Calculated properties

zinc-blende boron nitride, K interstitial, under the most favourable growth conditions for the dopant, Δμ_K = 0 eV relative to the elemental phase; r²SCAN with HSE06 band edges (remark: a lower state may be missing; not converged with the cell's size; not checked against measurements); ΔEf(q = +1) with the Fermi energy at the VBM: 20.18 eV; formation energy for EF in the middle of the band gap: 23.07 eV
Zn₄SeS₃ in P4̄3m, C-on-Se substitution, chemically ordered alloy, growth conditions giving the lowest formation energy, Δμ(C) = 0 eV, Δμ(Se) = -1.7 eV with respect to elemental C and Se; r²SCAN with HSE06 band edges (remark: not checked against measurements); ΔEf(q = +3) with the Fermi energy at the VBM: 3.35 eV; ΔEf(q = +2) with the Fermi energy at the VBM: 3.64 eV; ΔEf(q = 0) with the Fermi energy at the VBM: 4.40 eV; ΔEf(q = -1) with the Fermi energy at the VBM: 5.23 eV; ΔEf(q = -2) with the Fermi energy at the VBM: 7.02 eV; formation energy for EF in the middle of the band gap: 3.71 eV
In₃AlAs₄ (indium aluminum arsenide) in P4̄3m, Ir-on-In substitution, chemically ordered alloy, growth conditions giving the lowest formation energy, Δμ(Ir) = -1.1 eV, Δμ(In) = -0.44 eV with respect to elemental Ir and In; r²SCAN+rVV10 with HSE06 band edges (remark: not checked against measurements); ΔEf(q = +2) with the Fermi energy at the VBM: 2.30 eV; ΔEf(q = +1) with the Fermi energy at the VBM: 2.53 eV; ΔEf(q = 0) with the Fermi energy at the VBM: 3.08 eV; ΔEf(q = -1) with the Fermi energy at the VBM: 4.07 eV; formation energy for EF in the middle of the band gap: 3.05 eV
GeAsSe in Pnna, F-on-Se substitution, chemical potentials referenced to the elemental phases; HSE06 (remark: not checked against measurements); ΔEf(q = -1) with the Fermi energy at the VBM: 0.01 eV
GaAlSb₂ (gallium aluminum antimonide) in P4̄m2, Mo-on-Ga substitution, chemically ordered alloy, growth conditions giving the lowest formation energy, Δμ(Mo) = -0.18 eV, Δμ(Ga) = -0.41 eV with respect to elemental Mo and Ga; r²SCAN+rVV10 with HSE06 band edges (remark: not checked against measurements); ΔEf(q = +1) with the Fermi energy at the VBM: 2.23 eV; ΔEf(q = 0) with the Fermi energy at the VBM: 2.88 eV; ΔEf(q = -1) with the Fermi energy at the VBM: 3.96 eV; formation energy for EF in the middle of the band gap: 2.78 eV
yttrium aluminum garnet (YAG), Ni interstitial, under the most favourable growth conditions for the dopant, Δμ_Ni = 0 eV relative to the elemental phase; r²SCAN with HSE06 band edges (remark: a lower state may be missing; an unsure finite-size correction; not checked against measurements); ΔEf(q = +4) with the Fermi energy at the VBM: -3.43 eV; ΔEf(q = +3) with the Fermi energy at the VBM: -3.03 eV
Al₈SbAs₇ in F4̄3m, Rh-on-Al substitution, ordered-alloy host, Wyckoff position 16e, coordinated by 3 As and 1 Sb (mean bond length 2.49 Å), growth limit most favourable to the defect, Δμ(Rh) = -1.79 eV, Δμ(Al) = -0.54 eV vs. the elemental phases; r²SCAN with HSE06 band edges (remark: not checked against measurements); ΔEf(q = +2) with the Fermi energy at the VBM: 2.56 eV; ΔEf(q = +1) with the Fermi energy at the VBM: 2.72 eV; ΔEf(q = 0) with the Fermi energy at the VBM: 3.37 eV; ΔEf(q = -1) with the Fermi energy at the VBM: 4.61 eV; ΔEf(q = -2) with the Fermi energy at the VBM: 6.54 eV; ΔEf(q = -3) with the Fermi energy at the VBM: 8.74 eV
hexagonal lanthana in P3̄m1, K-on-La substitution, growth conditions chosen to minimise the dopant's formation energy, chemical potentials of -1.71 eV (K) and -7.53 eV (La) referenced to the elements; r²SCAN with HSE06 band edges (remark: not checked against measurements); ΔEf(q = 0) with the Fermi energy at the VBM: 2.73 eV; ΔEf(q = -2) with the Fermi energy at the VBM: 4.78 eV; formation energy for EF in the middle of the band gap: -0.50 eV
cubic scandia in Ia3̄, Al-on-Sc substitution, at the 8a Wyckoff position, CN = 6 (O), d_avg = 2.12 Å, Δμi = 0 for all exchanged species, referenced to the pure elements; HSE06 (remark: a hybrid suits this metal reservoir poorly; not checked against measurements); ΔEf(q = +2) with the Fermi energy at the VBM: 0.84 eV
HfZrO₄ (HZO) in P2₁, Cd-on-Hf substitution, chemically ordered alloy, growth conditions giving the lowest formation energy, Δμ(Cd) = -1.42 eV, Δμ(Hf) = -9.21 eV with respect to elemental Cd and Hf; r²SCAN with HSE06 band edges (remark: not checked against measurements); ΔEf(q = 0) with the Fermi energy at the VBM: 3.54 eV; ΔEf(q = -1) with the Fermi energy at the VBM: 4.49 eV; ΔEf(q = -2) with the Fermi energy at the VBM: 5.62 eV; formation energy for EF in the middle of the band gap: -0.09 eV
Ga₇AlAs₈ (gallium aluminum arsenide) in F4̄3m, Cl interstitial, alloy with ordered site occupancies, growth conditions best suited to forming the defect, μ_Cl − μ_Cl(elemental) = -1.96 eV; r²SCAN with HSE06 band edges (remark: a lower state may be missing; not checked against measurements); ΔEf(q = +1) with the Fermi energy at the VBM: 2.94 eV; ΔEf(q = -1) with the Fermi energy at the VBM: 4.75 eV; formation energy for EF in the middle of the band gap: 3.68 eV
hexagonal germania, Cd-on-Ge substitution, growth conditions chosen to minimise the dopant's formation energy, chemical potentials of -1.98 eV (Cd) and -3.08 eV (Ge) referenced to the elements; r²SCAN with HSE06 band edges (remark: not converged with the cell's size; not checked against measurements); ΔEf(q = +3) with the Fermi energy at the VBM: 0.32 eV; ΔEf(q = +2) with the Fermi energy at the VBM: 1.52 eV; ΔEf(q = +1) with the Fermi energy at the VBM: 3.52 eV; ΔEf(q = 0) with the Fermi energy at the VBM: 5.38 eV; ΔEf(q = -2) with the Fermi energy at the VBM: 11.03 eV
zinc-blende ZnS, K-on-Zn substitution, growth conditions chosen to minimise the dopant's formation energy, chemical potentials of -2.12 eV (K) and -1.79 eV (Zn) referenced to the elements; r²SCAN with HSE06 band edges (remark: not converged with the cell's size; not checked against measurements); ΔEf(q = +1) with the Fermi energy at the VBM: 2.33 eV; ΔEf(q = -1) with the Fermi energy at the VBM: 3.63 eV; formation energy for EF in the middle of the band gap: 1.94 eV
Si₂CN₄ (silicon carbodiimide nitride) in Aea2, Li-on-Si substitution, at chemical potentials of -1.95 eV (Li) and -2.98 eV (Si) with respect to the elemental reference phases; r²SCAN with HSE06 band edges + a polaron self-interaction correction (remark: the host itself is unstable; the chemical potentials are unsure; not checked against measurements); ΔEf(q = -2) with the Fermi energy at the VBM: 9.22 eV; formation energy for EF in the middle of the band gap: 3.45 eV
rock-salt PbSe in Fm-3m, Te on Se's site, in the growth that favours it most, with chemical potentials relative to the elements of -0.97 eV for Te and -1.33 eV for Se; r²SCAN+rVV10 with HSE06 band edges (remark: not checked against measurements); ΔEf(q = 0) with the Fermi energy at the VBM: 0.14 eV; formation energy for EF in the middle of the band gap: 0.14 eV
Dy₂O₃ (dysprosia) in Ia3̄, Rh-on-Dy substitution, substitutional 8a site bonded to 6 O, mean bond length at the site 2.28 Å, chemical-potential limit that minimises the formation energy, μ_Rh − μ_Rh(elemental) = 0 eV, μ_Dy − μ_Dy(elemental) = -6.89 eV; r²SCAN with HSE06 band edges (remark: the guest's 4f shell is frozen; not checked against measurements); ΔEf(q = -3) with the Fermi energy at the VBM: 14.33 eV; formation energy for EF in the middle of the band gap: 1.33 eV
Aurivillius-phase strontium bismuth tantalate in Cmc2₁, Al-on-Ta substitution, growth conditions chosen to minimise the dopant's formation energy, chemical potentials of -6.73 eV (Al) and -8.8 eV (Ta) referenced to the elements; r²SCAN with HSE06 band edges (remark: not checked against measurements); ΔEf(q = 0) with the Fermi energy at the VBM: 2.61 eV; ΔEf(q = -2) with the Fermi energy at the VBM: 4.83 eV; formation energy for EF in the middle of the band gap: 1.06 eV
Bi₃SbTe₆ in R3̄m, Si-on-Te substitution, site 6c of an ordered alloy, 3 Bi neighbours, ⟨d⟩ = 3.07 Å, most favourable growth regime, elemental-referenced chemical potentials of -0.1 eV (Si) and -0.22 eV (Te); r²SCAN+rVV10 with HSE06 band edges (remark: not checked against measurements); ΔEf(q = +4) with the Fermi energy at the VBM: 1.77 eV; ΔEf(q = +3) with the Fermi energy at the VBM: 2.33 eV; ΔEf(q = +2) with the Fermi energy at the VBM: 2.26 eV; ΔEf(q = +1) with the Fermi energy at the VBM: 2.69 eV; ΔEf(q = 0) with the Fermi energy at the VBM: 2.28 eV; ΔEf(q = -1) with the Fermi energy at the VBM: 2.81 eV
Al2SbAs in P-4m2, Br on As's site, an ordered alloy, in the growth that favours it most, with chemical potentials relative to the elements of -1.66 eV for Br and -1.22 eV for As; r²SCAN+rVV10 with HSE06 band edges (remark: not checked against measurements); ΔEf(q = +2) with the Fermi energy at the VBM: 0.38 eV; ΔEf(q = +1) with the Fermi energy at the VBM: 1.55 eV; formation energy for EF in the middle of the band gap: 1.71 eV
MgZnO₂ (magnesium zinc oxide) in Pmc2₁, Sc-on-Zn substitution, chemically ordered alloy, growth conditions giving the lowest formation energy, Δμ(Sc) = -4.73 eV, Δμ(Zn) = 0 eV with respect to elemental Sc and Zn; r²SCAN with HSE06 band edges (remark: the host itself is unstable; the chemical potentials are unsure; not checked against measurements); ΔEf(q = +1) with the Fermi energy at the VBM: -2.37 eV; formation energy for EF in the middle of the band gap: -0.44 eV
MgZnSe₂ (magnesium zinc selenide) in P4̄m2, Ti-on-Mg substitution, chemically ordered alloy, growth conditions giving the lowest formation energy, Δμ(Ti) = -1.02 eV, Δμ(Mg) = -1.3 eV with respect to elemental Ti and Mg; r²SCAN+rVV10 with HSE06 band edges (remark: not checked against measurements); ΔEf(q = +2) with the Fermi energy at the VBM: -1.76 eV; ΔEf(q = +1) with the Fermi energy at the VBM: -0.86 eV; ΔEf(q = 0) with the Fermi energy at the VBM: 1.05 eV; ΔEf(q = -1) with the Fermi energy at the VBM: 4.77 eV; ΔEf(q = -2) with the Fermi energy at the VBM: 7.86 eV; formation energy for EF in the middle of the band gap: 0.61 eV
anosovite-type tantalum(V) nitride, F interstitial, μ_F − μ_F(elemental) = -3.83 eV; r²SCAN with HSE06 band edges (remark: a lower state may be missing; not checked against measurements); ΔEf(q = +4) with the Fermi energy at the VBM: -0.91 eV